Relaxed structures from a DFT study of Ir at the coincidence interface of Cu(111) with Ru(0001)

They can include metastable forms and reference structures, such as a clean host or a free molecule. Learned potentials proposed many of the starting structures, and made any amorphous part.

A periodic cell (Cu90IrRu48), relaxed in r2SCAN with the first 25 atoms held:
139
Lattice="8.8487 2.1895 0 -6.3205 6.5684 0 0 0 23.3596" pbc="T T T"
Ru 1.865 1.82 19.224
Ru -0.64 2.51 19.224
Ru 6.286 2.876 19.211
Ru 3.736 3.631 19.201
Ru 1.248 4.398 19.211
Ru -1.245 5.075 19.206
Ru 5.706 5.415 19.201
Ru -3.764 5.81 19.211
Ru 3.176 6.228 19.201
Ru -6.305 6.564 19.224
Ru 0.625 6.946 19.206
Ru -1.931 7.631 19.206
Cu 0.414 1.442 21.442
Cu 3.009 1.428 21.478
Cu 5.542 1.465 21.459
Cu 1.751 3.516 21.503
Cu -0.872 3.696 21.478
Cu 6.797 3.752 21.503
Cu 0.398 5.747 21.459
Cu -4.779 5.815 21.503
Cu -2.171 5.871 21.459
Cu 1.633 7.959 21.478
Cu 4.341 3.645 21.597
Cu -3.459 3.742 21.597
Cu 2.886 5.696 21.597
Cu 1.699 0.729 0.174
Cu -2.104 2.916 0.22
Cu 0.409 2.888 0.176
Cu 2.978 2.893 0.219
Cu 5.54 2.886 0.23
Cu 8.034 2.882 0.174
Cu 1.66 5.046 0.234
Cu -3.379 5.135 0.233
Cu -0.861 5.093 0.191
Cu 0.437 7.246 0.188
Cu -2.077 7.295 0.189
Cu 2.947 7.259 0.221
Cu 4.223 5.085 0.278
Cu -0.819 2.148 2.258
Cu 6.79 2.144 2.261
Cu 1.706 2.167 2.257
Cu 4.25 2.167 2.27
Cu 0.427 4.337 2.268
Cu 2.968 4.345 2.292
Cu 5.511 4.343 2.289
Cu -2.09 4.353 2.272
Cu -5.859 6.541 2.256
Cu -0.815 6.537 2.255
Cu 1.714 6.527 2.271
Cu 4.242 6.546 2.293
Cu -3.339 6.562 2.267
Cu 0.473 1.423 4.327
Cu 2.994 1.435 4.327
Cu 5.528 1.421 4.314
Cu -3.325 3.609 4.341
Cu -0.805 3.602 4.328
Cu 1.721 3.613 4.337
Cu 4.256 3.615 4.34
Cu 6.792 3.599 4.328
Cu -4.578 5.812 4.332
Cu -2.061 5.803 4.322
Cu 0.463 5.796 4.319
Cu 2.995 5.803 4.343
Cu 1.746 7.989 4.32
Cu 1.766 0.695 6.407
Cu -2.048 2.849 6.393
Cu 0.475 2.873 6.4
Cu 2.996 2.891 6.397
Cu 5.534 2.868 6.38
Cu 8.086 2.871 6.384
Cu -3.298 5.059 6.392
Cu -0.782 5.054 6.377
Cu 1.743 5.073 6.393
Cu 4.274 5.066 6.406
Cu -2.044 7.259 6.371
Cu 0.495 7.258 6.361
Cu 3.038 7.266 6.389
Cu 4.242 2.153 8.419
Cu 6.822 2.155 8.41
Cu -2.021 4.262 8.433
Cu -0.743 6.525 8.386
Cu 1.809 6.562 8.421
Cu -0.764 2.111 8.476
Cu 1.748 2.155 8.481
Cu 0.506 4.338 8.451
Cu 5.525 4.301 8.464
Cu 3.011 4.358 8.479
Cu -5.785 6.531 8.47
Cu -3.264 6.492 8.459
Cu 4.314 6.51 8.47
Cu 5.496 1.441 10.39
Cu 0.639 5.892 10.439
Cu 2.986 1.313 10.514
Cu -0.615 3.534 10.532
Cu 6.742 3.611 10.537
Ir -1.881 5.683 10.548
Cu 1.726 8.106 10.501
Cu 0.511 1.402 10.587
Cu -3.27 3.534 10.573
Cu 1.821 3.614 10.558
Cu 4.221 3.569 10.557
Cu -4.545 5.743 10.551
Cu 3.062 5.862 10.571
Ru 1.464 0.362 12.823
Ru 3.38 2.2 12.833
Ru 0.822 2.878 12.813
Ru 7.817 3.252 12.808
Ru -1.722 3.642 12.813
Ru 5.29 4.003 12.822
Ru 2.722 4.694 12.825
Ru 0.169 5.42 12.831
Ru 4.606 6.56 12.831
Ru 2.104 7.239 12.818
Ru -0.404 8.007 12.838
Ru -2.363 6.221 12.888
Ru 1.887 1.809 14.947
Ru -0.645 2.534 14.935
Ru 6.314 2.902 14.93
Ru 3.786 3.64 14.949
Ru 1.255 4.354 14.932
Ru -1.283 5.086 14.939
Ru 0.629 6.905 14.914
Ru -1.906 7.659 14.942
Ru 2.52 8.73 14.937
Ru 5.675 5.449 14.951
Ru -3.81 5.816 14.966
Ru 3.155 6.179 14.953
Ru 3.36 2.171 17.102
Ru 0.831 2.905 17.1
Ru 7.785 3.259 17.096
Ru -1.69 3.626 17.101
Ru 5.256 3.985 17.113
Ru 2.724 4.732 17.113
Ru 0.199 5.46 17.078
Ru -2.317 6.187 17.084
Ru 4.635 6.545 17.122
Ru -4.851 6.917 17.102
Ru 2.097 7.28 17.096
Ru -0.427 8.002 17.081

A periodic cell (Cu90IrRu48), relaxed in r2SCAN with the first 25 atoms held:
139
Lattice="8.8487 2.1895 0 -6.3205 6.5684 0 0 0 23.3596" pbc="T T T"
Ru 1.865 1.82 19.224
Ru -0.64 2.51 19.224
Ru 6.286 2.876 19.211
Ru 3.736 3.631 19.201
Ru 1.248 4.398 19.211
Ru -1.245 5.075 19.206
Ru 5.706 5.415 19.201
Ru -3.764 5.81 19.211
Ru 3.176 6.228 19.201
Ru -6.305 6.564 19.224
Ru 0.625 6.946 19.206
Ru -1.931 7.631 19.206
Cu 0.414 1.442 21.442
Cu 3.009 1.428 21.478
Cu 5.542 1.465 21.459
Cu 1.751 3.516 21.503
Cu -0.872 3.696 21.478
Cu 6.797 3.752 21.503
Cu 0.398 5.747 21.459
Cu -4.779 5.815 21.503
Cu -2.171 5.871 21.459
Cu 1.633 7.959 21.478
Cu 4.341 3.645 21.597
Cu -3.459 3.742 21.597
Cu 2.886 5.696 21.597
Cu 1.682 0.74 0.173
Cu -2.121 2.927 0.219
Cu 0.393 2.9 0.176
Cu 2.963 2.903 0.22
Cu 5.523 2.898 0.232
Cu 8.017 2.893 0.173
Cu -3.395 5.146 0.232
Cu -0.878 5.105 0.189
Cu 1.643 5.057 0.232
Cu -2.092 7.306 0.188
Cu 0.419 7.257 0.19
Cu 2.929 7.269 0.218
Cu 4.206 5.096 0.277
Cu -0.852 2.171 2.255
Cu 1.673 2.188 2.254
Cu 4.221 2.186 2.269
Cu 6.757 2.167 2.262
Cu -2.12 4.373 2.273
Cu 0.394 4.361 2.267
Cu 2.935 4.364 2.29
Cu 5.479 4.366 2.29
Cu 1.682 6.548 2.269
Cu -5.892 6.563 2.253
Cu -3.371 6.584 2.261
Cu -0.848 6.559 2.257
Cu 4.21 6.568 2.289
Cu 0.42 1.456 4.322
Cu 2.946 1.466 4.321
Cu 5.483 1.455 4.317
Cu -3.374 3.642 4.341
Cu -0.853 3.634 4.33
Cu 1.671 3.643 4.332
Cu 4.21 3.644 4.337
Cu 6.744 3.634 4.331
Cu -4.628 5.842 4.326
Cu -2.109 5.836 4.32
Cu 0.418 5.831 4.321
Cu 2.949 5.832 4.338
Cu 1.696 8.02 4.319
Cu 1.704 0.745 6.381
Cu -2.114 2.902 6.398
Cu 0.411 2.918 6.4
Cu 2.937 2.931 6.39
Cu 5.472 2.914 6.388
Cu 8.003 2.919 6.386
Cu -3.36 5.101 6.387
Cu -0.844 5.098 6.376
Cu 1.681 5.106 6.389
Cu 4.213 5.101 6.404
Cu -2.101 7.303 6.366
Cu 0.43 7.297 6.367
Cu 2.968 7.287 6.378
Cu 4.173 2.204 8.431
Cu -2.085 4.335 8.438
Cu -3.327 6.55 8.441
Cu -0.839 6.57 8.392
Cu 1.701 6.574 8.435
Cu -0.855 2.199 8.495
Cu 1.686 2.233 8.488
Cu 6.709 2.194 8.453
Cu 0.433 4.4 8.452
Cu 2.946 4.402 8.478
Cu 5.459 4.36 8.481
Cu 4.255 6.536 8.482
Ir -5.873 6.57 8.495
Cu 5.332 1.456 10.439
Cu -2.021 5.741 10.436
Cu 0.473 5.965 10.449
Cu 2.878 1.347 10.524
Cu -0.706 3.669 10.54
Cu 0.418 1.471 10.614
Cu -3.301 3.597 10.578
Cu 4.141 3.631 10.57
Cu 1.73 3.709 10.56
Cu 6.675 3.668 10.568
Cu -4.585 5.76 10.581
Cu 2.968 5.911 10.582
Cu 1.592 8.139 10.567
Ru 1.47 0.364 12.826
Ru 3.398 2.19 12.823
Ru 0.822 2.88 12.812
Ru 7.818 3.247 12.826
Ru -1.72 3.628 12.831
Ru 5.291 4.001 12.831
Ru 2.739 4.693 12.831
Ru 0.187 5.407 12.838
Ru -2.344 6.214 12.837
Ru 4.607 6.558 12.832
Ru 2.115 7.239 12.841
Ru -0.372 8.001 12.831
Ru 1.896 1.81 14.938
Ru -0.64 2.531 14.94
Ru 6.317 2.898 14.937
Ru 1.263 4.356 14.943
Ru -1.276 5.084 14.922
Ru -3.798 5.815 14.94
Ru 0.634 6.904 14.924
Ru -1.897 7.648 14.918
Ru 2.528 8.731 14.948
Ru 3.791 3.634 14.959
Ru 5.678 5.448 14.961
Ru 3.164 6.174 14.965
Ru 3.365 2.166 17.1
Ru 0.835 2.904 17.098
Ru 7.787 3.258 17.099
Ru -1.687 3.628 17.1
Ru 5.258 3.985 17.117
Ru 2.728 4.73 17.118
Ru 0.199 5.459 17.077
Ru -2.314 6.185 17.08
Ru 4.64 6.549 17.118
Ru -4.844 6.915 17.1
Ru 2.1 7.28 17.101
Ru -0.429 8 17.077

A periodic cell (Cu90IrRu48), relaxed in r2SCAN with the first 25 atoms held:
139
Lattice="8.8487 2.1895 0 -6.3205 6.5684 0 0 0 23.3596" pbc="T T T"
Ru 1.865 1.82 19.224
Ru -0.64 2.51 19.224
Ru 6.286 2.876 19.211
Ru 3.736 3.631 19.201
Ru 1.248 4.398 19.211
Ru -1.245 5.075 19.206
Ru 5.706 5.415 19.201
Ru -3.764 5.81 19.211
Ru 3.176 6.228 19.201
Ru -6.305 6.564 19.224
Ru 0.625 6.946 19.206
Ru -1.931 7.631 19.206
Cu 0.414 1.442 21.442
Cu 3.009 1.428 21.478
Cu 5.542 1.465 21.459
Cu 1.751 3.516 21.503
Cu -0.872 3.696 21.478
Cu 6.797 3.752 21.503
Cu 0.398 5.747 21.459
Cu -4.779 5.815 21.503
Cu -2.171 5.871 21.459
Cu 1.633 7.959 21.478
Cu 4.341 3.645 21.597
Cu -3.459 3.742 21.597
Cu 2.886 5.696 21.597
Cu 1.686 0.739 0.172
Cu -2.118 2.923 0.219
Cu 0.395 2.897 0.174
Cu 2.965 2.903 0.219
Cu 5.527 2.896 0.231
Cu 8.021 2.889 0.173
Cu -3.393 5.144 0.231
Cu -0.876 5.102 0.187
Cu 1.647 5.054 0.232
Cu -2.09 7.304 0.186
Cu 0.424 7.255 0.187
Cu 2.934 7.268 0.218
Cu 4.211 5.094 0.278
Cu -0.84 6.555 2.248
Cu -0.846 2.161 2.255
Cu 1.677 2.187 2.254
Cu 4.223 2.184 2.265
Cu 6.765 2.162 2.26
Cu -2.115 4.368 2.266
Cu 0.4 4.355 2.261
Cu 2.943 4.362 2.294
Cu 5.486 4.36 2.293
Cu 1.691 6.545 2.266
Cu -5.881 6.559 2.254
Cu -3.366 6.58 2.26
Cu 4.217 6.563 2.294
Cu 0.43 1.448 4.325
Cu 5.489 1.449 4.305
Cu 2.949 1.464 4.317
Cu -3.361 3.633 4.344
Cu -0.844 3.62 4.318
Cu 1.679 3.642 4.335
Cu 4.218 3.638 4.344
Cu 6.754 3.622 4.335
Cu -4.614 5.837 4.333
Cu -2.101 5.827 4.305
Cu 0.43 5.823 4.306
Cu 2.96 5.83 4.344
Cu 1.713 8.016 4.315
Cu -0.83 5.065 6.337
Cu -2.118 7.304 6.336
Cu 0.465 7.302 6.335
Cu 1.699 0.731 6.398
Cu -2.1 2.878 6.4
Cu 0.424 2.9 6.399
Cu 2.94 2.928 6.398
Cu 5.482 2.903 6.39
Cu 8.033 2.903 6.398
Cu -3.348 5.091 6.389
Cu 1.699 5.108 6.39
Cu 4.226 5.097 6.411
Cu 2.993 7.297 6.398
Cu 4.172 2.204 8.44
Cu 6.761 2.212 8.449
Cu -2.081 4.306 8.446
Cu -3.378 6.54 8.449
Ir -0.823 6.558 8.384
Cu 1.756 6.596 8.443
Cu -0.825 2.159 8.494
Cu 1.684 2.189 8.491
Cu 0.467 4.353 8.454
Cu 2.964 4.393 8.48
Cu 5.475 4.355 8.48
Cu 4.253 6.546 8.479
Cu -5.861 6.57 8.492
Cu 2.904 1.325 10.533
Cu 5.369 1.47 10.462
Cu -0.682 3.649 10.543
Cu -2.018 5.716 10.47
Cu 0.525 5.948 10.473
Cu 1.638 8.145 10.538
Cu 0.44 1.452 10.593
Cu -3.303 3.595 10.579
Cu 4.162 3.624 10.575
Cu 1.757 3.669 10.559
Cu 6.704 3.677 10.558
Cu -4.607 5.765 10.557
Cu 2.992 5.896 10.582
Ru 1.472 0.366 12.814
Ru 3.395 2.189 12.829
Ru 0.819 2.884 12.813
Ru 7.817 3.245 12.814
Ru -1.719 3.634 12.829
Ru 5.295 4.003 12.828
Ru 2.734 4.69 12.828
Ru 0.183 5.411 12.849
Ru 4.606 6.56 12.83
Ru 2.108 7.238 12.828
Ru -2.345 6.216 12.853
Ru -0.383 8.002 12.852
Ru 1.893 1.808 14.94
Ru -0.642 2.531 14.94
Ru 6.318 2.899 14.937
Ru 1.261 4.355 14.938
Ru -1.279 5.083 14.931
Ru -3.8 5.817 14.941
Ru 0.635 6.904 14.932
Ru -1.899 7.651 14.93
Ru 2.527 8.732 14.941
Ru 3.789 3.635 14.957
Ru 5.676 5.449 14.958
Ru 3.161 6.176 14.96
Ru 3.363 2.168 17.101
Ru 0.834 2.903 17.097
Ru 7.788 3.259 17.098
Ru -1.688 3.627 17.102
Ru 5.258 3.985 17.116
Ru 2.728 4.731 17.116
Ru 0.2 5.458 17.078
Ru -2.316 6.186 17.08
Ru 4.638 6.549 17.117
Ru -4.846 6.915 17.099
Ru 2.101 7.281 17.102
Ru -0.429 8.001 17.08

A slab (Cu90IrRu48), relaxed in r2SCAN with the first 25 atoms held:
139
Lattice="8.8487 2.1895 0 -6.3205 6.5684 0 0 0 34.05" pbc="T T F"
Ru 1.866 1.82 12.896
Ru -0.639 2.51 12.896
Ru 6.286 2.876 12.884
Ru 3.737 3.631 12.874
Ru 1.248 4.398 12.884
Ru -1.245 5.075 12.879
Ru 5.706 5.415 12.874
Ru -3.764 5.81 12.884
Ru 3.176 6.228 12.874
Ru -6.305 6.564 12.896
Ru 0.625 6.947 12.879
Ru -1.93 7.631 12.879
Cu 0.414 1.442 15.114
Cu 5.542 1.466 15.132
Cu 0.399 5.747 15.132
Cu -2.17 5.871 15.132
Cu 3.009 1.429 15.15
Cu 1.751 3.516 15.176
Cu -0.872 3.696 15.15
Cu 6.798 3.752 15.176
Cu -4.779 5.815 15.176
Cu 1.633 7.959 15.15
Cu 4.342 3.646 15.269
Cu -3.458 3.742 15.269
Cu 2.887 5.697 15.269
Ru 3.357 2.174 6.508
Ru 0.827 2.9 6.508
Ru 7.784 3.263 6.508
Ru -1.699 3.627 6.508
Ru 5.254 3.995 6.511
Ru 2.727 4.726 6.51
Ru 0.198 5.454 6.505
Ru -2.33 6.186 6.505
Ru 4.624 6.55 6.511
Ru -4.857 6.917 6.508
Ru 2.098 7.28 6.507
Ru -0.433 8.009 6.505
Ru 1.885 1.807 8.612
Ru -0.643 2.535 8.612
Ru 6.309 2.902 8.607
Ru 3.78 3.632 8.605
Ru 1.255 4.361 8.606
Ru -1.275 5.088 8.599
Ru 5.677 5.453 8.605
Ru -3.803 5.819 8.606
Ru 3.152 6.186 8.604
Ru 0.624 6.916 8.599
Ru -1.909 7.646 8.599
Ru 2.519 8.74 8.612
Ru 3.361 2.171 10.775
Ru 0.832 2.906 10.78
Ru 7.785 3.262 10.781
Ru -1.691 3.63 10.774
Ru 5.254 3.989 10.788
Ru 2.728 4.734 10.788
Ru 0.2 5.462 10.753
Ru -2.318 6.185 10.754
Ru 4.636 6.549 10.787
Ru -4.848 6.915 10.78
Ru 2.1 7.283 10.774
Ru -0.432 8.005 10.753
Cu 1.679 0.73 17.212
Cu 0.391 2.89 17.212
Cu 8.014 2.884 17.213
Cu -0.879 5.097 17.228
Cu -2.095 7.297 17.23
Cu 0.419 7.251 17.23
Cu -2.123 2.916 17.26
Cu 2.962 2.894 17.259
Cu 5.52 2.888 17.271
Cu 1.643 5.048 17.269
Cu -3.396 5.138 17.27
Cu 4.206 5.087 17.315
Cu 2.929 7.26 17.257
Cu -0.858 2.155 19.3
Cu 1.666 2.171 19.298
Cu 4.213 2.169 19.319
Cu 6.747 2.153 19.314
Cu 0.39 4.345 19.306
Cu 5.471 4.348 19.336
Cu -2.127 4.36 19.315
Cu 2.931 4.35 19.332
Cu -5.903 6.543 19.298
Cu -0.854 6.544 19.304
Cu 1.674 6.533 19.314
Cu -3.382 6.567 19.309
Cu 4.205 6.552 19.331
Cu 0.404 1.428 21.368
Cu 2.931 1.44 21.375
Cu 5.466 1.431 21.382
Cu -3.384 3.622 21.388
Cu -0.865 3.617 21.372
Cu 1.664 3.619 21.375
Cu 4.198 3.62 21.394
Cu 6.729 3.616 21.386
Cu -4.647 5.816 21.375
Cu -2.126 5.817 21.374
Cu 0.404 5.809 21.371
Cu 2.938 5.811 21.386
Cu 1.676 7.995 21.376
Cu 1.665 0.699 23.436
Cu -2.128 2.886 23.446
Cu 0.398 2.873 23.424
Cu 2.931 2.889 23.446
Cu 7.984 2.879 23.445
Cu -3.392 5.084 23.441
Cu -0.875 5.088 23.425
Cu 1.679 5.085 23.429
Cu -2.13 7.279 23.444
Cu 0.403 7.271 23.441
Cu 2.936 7.269 23.441
Cu 5.459 2.889 23.459
Cu 4.205 5.079 23.454
Cu -0.882 2.125 25.514
Cu 1.677 2.125 25.511
Cu 4.194 2.157 25.519
Cu 6.718 2.154 25.517
Cu -2.159 4.346 25.512
Ir 0.4 4.341 25.537
Cu 2.963 4.342 25.517
Cu 5.459 4.34 25.522
Cu -5.918 6.528 25.506
Cu -3.394 6.537 25.505
Cu 4.198 6.536 25.51
Cu -0.878 6.564 25.511
Cu 1.684 6.558 25.511
Cu 0.403 1.41 27.566
Cu 2.938 1.419 27.569
Cu 5.461 1.429 27.576
Cu -3.399 3.609 27.572
Cu -0.894 3.596 27.589
Cu 1.696 3.594 27.589
Cu 4.199 3.608 27.58
Cu 6.716 3.612 27.579
Cu -4.653 5.803 27.552
Cu -2.138 5.809 27.565
Cu 0.403 5.839 27.586
Cu 2.942 5.809 27.568
Cu 1.668 8.002 27.568

A slab (Cu90IrRu48), relaxed in r2SCAN with the first 25 atoms held:
139
Lattice="8.8487 2.1895 0 -6.3205 6.5684 0 0 0 34.05" pbc="T T F"
Ru 1.866 1.82 12.896
Ru -0.639 2.51 12.896
Ru 6.286 2.876 12.884
Ru 3.737 3.631 12.874
Ru 1.248 4.398 12.884
Ru -1.245 5.075 12.879
Ru 5.706 5.415 12.874
Ru -3.764 5.81 12.884
Ru 3.176 6.228 12.874
Ru -6.305 6.564 12.896
Ru 0.625 6.947 12.879
Ru -1.93 7.631 12.879
Cu 0.414 1.442 15.114
Cu 5.542 1.466 15.132
Cu 0.399 5.747 15.132
Cu -2.17 5.871 15.132
Cu 3.009 1.429 15.15
Cu 1.751 3.516 15.176
Cu -0.872 3.696 15.15
Cu 6.798 3.752 15.176
Cu -4.779 5.815 15.176
Cu 1.633 7.959 15.15
Cu 4.342 3.646 15.269
Cu -3.458 3.742 15.269
Cu 2.887 5.697 15.269
Ru 3.356 2.174 6.508
Ru 0.827 2.9 6.507
Ru 7.784 3.263 6.508
Ru -1.699 3.627 6.507
Ru 5.254 3.995 6.51
Ru 2.727 4.726 6.51
Ru 0.198 5.454 6.504
Ru -2.33 6.186 6.505
Ru 4.624 6.55 6.51
Ru -4.856 6.917 6.508
Ru 2.098 7.28 6.507
Ru -0.433 8.009 6.504
Ru 1.885 1.807 8.612
Ru -0.643 2.535 8.613
Ru 6.309 2.902 8.607
Ru 3.78 3.632 8.605
Ru 1.255 4.361 8.606
Ru -1.275 5.088 8.599
Ru 5.677 5.453 8.604
Ru -3.803 5.819 8.606
Ru 3.152 6.186 8.604
Ru 0.624 6.916 8.599
Ru -1.909 7.646 8.6
Ru 2.519 8.74 8.612
Ru 3.361 2.171 10.775
Ru 0.832 2.907 10.78
Ru 7.784 3.262 10.781
Ru -1.692 3.63 10.775
Ru 5.254 3.99 10.788
Ru 2.728 4.734 10.787
Ru 0.201 5.462 10.753
Ru -2.319 6.185 10.753
Ru 4.636 6.549 10.787
Ru -4.848 6.915 10.78
Ru 2.099 7.283 10.775
Ru -0.433 8.005 10.754
Cu 1.681 0.729 17.214
Cu 0.394 2.89 17.214
Cu 8.015 2.883 17.213
Cu -0.877 5.094 17.229
Cu 0.42 7.249 17.229
Cu -2.093 7.295 17.23
Cu -2.122 2.916 17.259
Cu 2.962 2.893 17.259
Cu 5.52 2.888 17.27
Cu 1.644 5.048 17.271
Cu -3.395 5.136 17.272
Cu 4.206 5.087 17.315
Cu 2.93 7.261 17.258
Cu 6.747 2.15 19.309
Cu -0.855 2.154 19.301
Cu 1.669 2.171 19.301
Cu 4.213 2.166 19.316
Cu 0.393 4.346 19.311
Cu 2.932 4.349 19.334
Cu 5.474 4.348 19.333
Cu -2.125 4.358 19.316
Cu -5.902 6.546 19.3
Cu -0.851 6.541 19.303
Cu 1.676 6.534 19.314
Cu -3.379 6.565 19.311
Cu 4.204 6.551 19.332
Cu 0.409 1.43 21.375
Cu 2.935 1.436 21.382
Cu 5.467 1.425 21.378
Cu -3.384 3.618 21.382
Cu -0.857 3.616 21.374
Cu 1.667 3.618 21.384
Cu 4.2 3.614 21.385
Cu 6.734 3.611 21.377
Cu -4.648 5.816 21.378
Cu -2.119 5.813 21.374
Cu 0.41 5.808 21.378
Cu 2.934 5.809 21.384
Cu 1.676 7.998 21.378
Cu 1.67 0.698 23.45
Cu -2.118 2.883 23.43
Cu 0.404 2.885 23.45
Cu 5.465 2.882 23.443
Cu 7.993 2.886 23.448
Cu -3.388 5.081 23.429
Cu -0.858 5.078 23.44
Cu 4.194 5.072 23.433
Cu -2.124 7.267 23.447
Cu 0.406 7.265 23.447
Cu 2.931 7.266 23.443
Cu 2.932 2.888 23.453
Cu 1.668 5.075 23.451
Cu -0.859 2.148 25.51
Cu 1.668 2.15 25.513
Cu 4.196 2.153 25.512
Cu 6.728 2.152 25.509
Cu -2.111 4.347 25.474
Cu 0.403 4.337 25.511
Cu 2.931 4.341 25.512
Cu 5.461 4.324 25.475
Cu -5.912 6.529 25.513
Cu -3.386 6.531 25.51
Cu -0.862 6.53 25.508
Cu 1.668 6.527 25.51
Cu 4.184 6.537 25.476
Ir -3.386 3.61 27.526
Cu 0.403 1.425 27.553
Cu 2.931 1.416 27.552
Cu 5.464 1.418 27.552
Cu -0.846 3.618 27.583
Cu 1.674 3.61 27.553
Cu 4.198 3.594 27.582
Cu 6.733 3.598 27.583
Cu -4.665 5.806 27.583
Cu -2.115 5.81 27.583
Cu 0.406 5.801 27.553
Cu 2.92 5.8 27.583
Cu 1.667 7.988 27.553

A slab (Cu91IrRu48), relaxed in r2SCAN with the first 25 atoms held:
140
Lattice="8.8487 2.1895 0 -6.3205 6.5684 0 0 0 34.05" pbc="T T F"
Ru 1.866 1.82 12.896
Ru -0.639 2.51 12.896
Ru 6.286 2.876 12.884
Ru 3.737 3.631 12.874
Ru 1.248 4.398 12.884
Ru -1.245 5.075 12.879
Ru 5.706 5.415 12.874
Ru -3.764 5.81 12.884
Ru 3.176 6.228 12.874
Ru -6.305 6.564 12.896
Ru 0.625 6.947 12.879
Ru -1.93 7.631 12.879
Cu 0.414 1.442 15.114
Cu 5.542 1.466 15.132
Cu 0.399 5.747 15.132
Cu -2.17 5.871 15.132
Cu 3.009 1.429 15.15
Cu 1.751 3.516 15.176
Cu -0.872 3.696 15.15
Cu 6.798 3.752 15.176
Cu -4.779 5.815 15.176
Cu 1.633 7.959 15.15
Cu 4.342 3.646 15.269
Cu -3.458 3.742 15.269
Cu 2.887 5.697 15.269
Ir 2.522 8.741 4.635
Ru 7.709 3.344 6.42
Ru -4.742 6.944 6.413
Ru 2.068 7.172 6.418
Ru 3.365 2.163 6.512
Ru 0.835 2.917 6.516
Ru -1.705 3.622 6.51
Ru 5.265 4.004 6.514
Ru 2.72 4.726 6.512
Ru 0.213 5.448 6.508
Ru -2.326 6.197 6.509
Ru 4.638 6.537 6.517
Ru -0.449 8.006 6.513
Ru 1.89 1.802 8.615
Ru -0.646 2.533 8.616
Ru 6.312 2.908 8.611
Ru 3.781 3.632 8.613
Ru 1.257 4.358 8.606
Ru -1.274 5.088 8.606
Ru 5.677 5.456 8.604
Ru -3.801 5.826 8.607
Ru 3.148 6.187 8.606
Ru 0.632 6.913 8.6
Ru -1.904 7.647 8.601
Ru 2.52 8.74 8.62
Ru 0.203 5.462 10.749
Ru -2.319 6.186 10.75
Ru 3.362 2.17 10.772
Ru 0.833 2.904 10.793
Ru 7.785 3.264 10.77
Ru -1.691 3.629 10.772
Ru 5.256 3.99 10.784
Ru 2.729 4.736 10.784
Ru 4.635 6.553 10.8
Ru -4.846 6.915 10.769
Ru 2.101 7.282 10.764
Ru -0.428 8.005 10.766
Cu 1.682 0.73 17.212
Cu 0.393 2.89 17.214
Cu 8.016 2.884 17.213
Cu -0.877 5.096 17.23
Cu 0.42 7.25 17.229
Cu -2.093 7.297 17.23
Cu -2.121 2.918 17.258
Cu 2.962 2.895 17.258
Cu 5.521 2.889 17.271
Cu 1.644 5.049 17.27
Cu -3.395 5.137 17.271
Cu 4.207 5.088 17.315
Cu 2.93 7.261 17.258
Cu -0.854 2.156 19.299
Cu 1.671 2.172 19.299
Cu 4.214 2.17 19.316
Cu 6.751 2.152 19.31
Cu 0.393 4.346 19.31
Cu 5.476 4.349 19.334
Cu -2.124 4.359 19.317
Cu 2.934 4.352 19.333
Cu -5.898 6.546 19.299
Cu -0.851 6.544 19.304
Cu 1.677 6.534 19.315
Cu -3.377 6.566 19.311
Cu 4.206 6.552 19.333
Cu 0.41 1.429 21.37
Cu 2.937 1.436 21.376
Cu 5.47 1.429 21.375
Cu -3.382 3.619 21.387
Cu -0.859 3.614 21.376
Cu 1.668 3.618 21.379
Cu 4.202 3.619 21.387
Cu 6.734 3.614 21.38
Cu -4.643 5.814 21.38
Cu -2.119 5.812 21.376
Cu 0.408 5.806 21.376
Cu 2.938 5.809 21.388
Cu 1.681 7.996 21.375
Cu 1.671 0.701 23.441
Cu -2.121 2.886 23.445
Cu 0.406 2.887 23.441
Cu 2.934 2.889 23.445
Cu 5.465 2.887 23.444
Cu 7.994 2.887 23.441
Cu -3.384 5.079 23.444
Cu -0.858 5.077 23.44
Cu 1.67 5.077 23.444
Cu 4.2 5.078 23.449
Cu -2.121 7.269 23.44
Cu 0.408 7.267 23.44
Cu 2.937 7.268 23.445
Cu -0.859 2.15 25.5
Cu 1.668 2.151 25.5
Cu 4.197 2.151 25.5
Cu 6.726 2.151 25.499
Cu -2.123 4.34 25.5
Cu 0.404 4.34 25.499
Cu 2.932 4.34 25.503
Cu 5.461 4.34 25.503
Cu -5.915 6.53 25.501
Cu -3.387 6.531 25.499
Cu -0.859 6.53 25.497
Cu 1.669 6.53 25.5
Cu 4.198 6.53 25.503
Cu 0.405 1.418 27.543
Cu 2.933 1.419 27.542
Cu 5.462 1.418 27.541
Cu -3.387 3.608 27.544
Cu -0.859 3.608 27.542
Cu 1.668 3.608 27.543
Cu 4.197 3.608 27.544
Cu 6.726 3.607 27.544
Cu -4.651 5.798 27.543
Cu -2.123 5.797 27.541
Cu 0.405 5.797 27.541
Cu 2.933 5.798 27.544
Cu 1.669 7.987 27.542
